Q: What does r²SCAN give for an O atom (bonded to 2 In and 1 Zn; 3.18 Å from the defect) at interstitial H (charge +1; as a hydroxyl; nearest metals Zn at 2.3 Å, Ga at 2.5 Å, In at 2.6 Å, Zn at 2.8 Å and In at 2.9 Å) in reduced-density amorphous InGaZnO4 (ρ = 5.53 g cm⁻³) (remark: not checked against measurements; a learned potential made the glass; without the cell's charged background, about 0.2 eV higher per unit of positive charge; with the core hole its sign may differ)?
A: The O 1s BE shift (initial state only) vs. mean O BE of the defect-free film is 0.03 eV and the change in the atom's initial-state O 1s binding energy on introducing the defect is -0.05 eV.

Task: estimate the r²SCAN result for an O atom (of a hydroxyl; neighbours Ga at 1.84 Å (which has 4 O), In at 2.20 Å (6 O); H at 0.967 Å; 0.97 Å from the defect) at interstitial H (charge -1; as a hydroxyl; nearest metals Ga at 2.5 Å, Zn at 2.7 Å, In at 2.7 Å, Zn at 3.1 Å and In at 3.2 Å) in In-Ga-Zn oxide (amorphous, 4:1:1 metal atomic ratio) (remark: not checked against measurements; a learned potential made the glass; it may ionize in a larger cell; metals trap two of the electrons, and in HSE06 such forms are almost never as stable as charge +1; without the cell's charged background, about 0.2 eV higher per unit of positive charge; with the core hole its sign may differ).
Answer: O 1s BE shift (initial state only) vs. mean O BE of the defect-free film 0.97 eV and change in the atom's initial-state O 1s binding energy on introducing the defect 1.23 eV

Q: What does r²SCAN give for an O atom (bonded to 2 In and 1 Ga; 3.74 Å from the defect) at interstitial H (charge -1; as H on metal; nearest metals Zn at 1.7 Å, Zn at 1.8 Å, Ga at 2.2 Å, Zn at 2.9 Å and Zn at 3.1 Å) in In-Ga-Zn oxide (amorphous, 1:1:2 metal atomic ratio) (remark: not checked against measurements; a learned potential made the glass; usually not the lowest form at this charge; includes a lasting rearrangement of the glass; without the cell's charged background, about 0.2 eV higher per unit of positive charge; with the core hole its sign may differ)?
A: The O 1s BE shift (initial state only) vs. mean O BE of the defect-free film is 0.20 eV and the change in the atom's initial-state O 1s binding energy on introducing the defect is -0.03 eV.

Q: What does r²SCAN give for an O atom (bonded to 1 In, 1 Ga and 2 Zn; 3.91 Å from the defect) at interstitial H (charge +1; as a hydroxyl; nearest metals Zn at 2.4 Å, In at 2.4 Å, In at 2.7 Å, In at 2.8 Å and In at 3.0 Å) in In-Ga-Zn oxide (amorphous, 4:2:3 metal atomic ratio) (remark: not checked against measurements; a learned potential made the glass; without the cell's charged background, about 0.2 eV higher per unit of positive charge; with the core hole its sign may differ)?
A: The O 1s BE shift (initial state only) vs. mean O BE of the defect-free film is 0.42 eV and the change in the atom's initial-state O 1s binding energy on introducing the defect is 0.14 eV.

Q: What does r²SCAN give for an O atom (bonded to 2 In and 2 Ga; 3.88 Å from the defect) at interstitial H (charge -1; as a hydroxyl; nearest metals In at 2.8 Å, In at 2.8 Å, In at 2.9 Å, In at 3.0 Å and In at 3.1 Å) in In-Ga-Zn oxide (amorphous, 2:1:1 metal atomic ratio) (remark: not checked against measurements; a learned potential made the glass; it may ionize in a larger cell; metals trap two of the electrons, and in HSE06 such forms are almost never as stable as charge +1; includes a lasting rearrangement of the glass; without the cell's charged background, about 0.2 eV higher per unit of positive charge; with the core hole its sign may differ)?
A: The O 1s BE shift (initial state only) vs. mean O BE of the defect-free film is 0.07 eV and the change in the atom's initial-state O 1s binding energy on introducing the defect is 0.18 eV.

Task: estimate the r²SCAN result for an O atom (bonded to 1 In, 1 Ga and 1 Zn; to 1 In, 1 Ga and 2 Zn without the defect; 2.39 Å from the defect) at an O vacancy (charge +2; the missing O was bonded to 2 In, 1 Ga and 1 Zn; nearest metals In at 2.1 Å, Ga at 2.2 Å, Zn at 2.5 Å, Zn at 3.6 Å and In at 3.6 Å) in In-Ga-Zn oxide (amorphous, 1:3:2 metal atomic ratio) (remark: not checked against measurements; a learned potential made the glass; without the cell's charged background, about 0.2 eV higher per unit of positive charge; with the core hole its sign may differ).
Answer: O 1s BE shift (initial state only) vs. mean O BE of the defect-free film -0.02 eV and change in the atom's initial-state O 1s binding energy on introducing the defect 0.51 eV

Q: What does r²SCAN give for an O atom (bonded to 1 In and 3 Zn; 3.68 Å from the defect) at interstitial H (charge +1; as a hydroxyl; nearest metals Zn at 2.2 Å, Zn at 2.3 Å, In at 2.4 Å, Zn at 2.8 Å and In at 2.9 Å) in amorphous In-Zn oxide (In:Zn = 1:1) (remark: not checked against measurements; a learned potential made the glass; without the cell's charged background, about 0.2 eV higher per unit of positive charge; with the core hole its sign may differ)?
A: The O 1s BE shift (initial state only) vs. mean O BE of the defect-free film is 0.44 eV and the change in the atom's initial-state O 1s binding energy on introducing the defect is 0.04 eV.